Calculated properties

| Compound | Symmetry | Theory | Computed least direct gap [eV] | Density [g/cm³] | Energy above competing phases [meV/atom] |
|---|---|---|---|---|---|
| cubic AlLi5H2F6 | P4_332 | PBE0 | 7.51 | 2.20 | 48 |